Simulation summary

Q: What does r²SCAN+rVV10 give for the reaction C6H11* + H2O → C6H12O + H* at a full inhibitor layer of 3-hexyne (bound by hexyne + H* → C6H11*; 2.8 per nm²) on Cu2O(100) with bridging OH at an areal density of 5.6/nm², standing in for copper's native oxide (slab cell with a surface area of 1.43 nm²) (remark: this method missed its lab check on layers' densities and losses)?
A: The reaction energy (from the separated reactants to the adsorbed products) is -0.55 eV, the reaction energy (from the separated reactants to the separated products) is 1.46 eV, the reaction energy (from the separated reactants to the separated products, with the surface annealed) is 0.56 eV and the desorption energy of the gaseous product is 2.01 eV.